First-principles data

HSEsol predicts that the BaPdS2(110) surface (Cmcm) (11.3 Å film) has an EA of 2.59 eV.
HSE predicts that the (100) surface of PdAgO2 (C2/m) (5.7 Å film) has an EA of 3.51 eV.
v2-sregTM gives the low-cristobalite beryllium fluoride(001) surface (9.9 Å film) an EA of 2.75 eV.
r²SCAN+D4 gives the Cd2ZnTe3(100) surface (C2) (20.2 Å film) an EA of 3.84 eV.
GGA-PBEsol predicts that the (11-20) surface of KBiSTe (R3m) (8.6 Å film) has an EA of 2.92 eV.
HSEsol gives a sheet of TiP2S6 (R3) (2 layers) an EA of 4.77 eV.
r²SCAN+rVV10 gives the (11-20) surface of CsInVCl6 (P312) (6.5 Å film) (remark: not the ground state) an EA of 3.72 eV.
HSE06@PBE predicts that the Cd3SSeTe(100) surface (Imm2) (8.7 Å film) has an EA of 4.02 eV.
HSE predicts that a slab cut parallel to the (010) plane of SrTa2O6 (strontium metatantalate) (about 8 Å thick (on the ordered crystal's own axes), with Sb for the outermost Ta) has an EA of 3.50 eV.
HSE gives the (001) surface of Ag2TeO3 (silver tellurite) (P21/c) (10.8 Å film) an EA of 2.83 eV.
rVV10 predicts that a sheet of Sn4GeS5Se5 (Cm) (2 layers) (remark: doubtful) has an EA of 6.07 eV.
GGA-PBEsol predicts that the (11-20) surface of AlGeO3 (P-31m) (9.7 Å film) has an EA of 5.28 eV.
r²SCAN predicts that the Na3LiWO5(100) surface (P-1) (10.4 Å film) has an EA of 0.55 eV.
BEEF-vdW predicts that the NaCuBrI(11-20) surface (P3m1) (4.3 Å film) has an EA of 2.99 eV.
HISS+SOC gives the (100) surface of PbSe2 (I4/mcm) (9.6 Å film) an EA of 4.89 eV.
HISS gives a two-dimensional structure of In3SeF7 (P3m1) (2 layers) (remark: doubtful) an EA of 3.90 eV.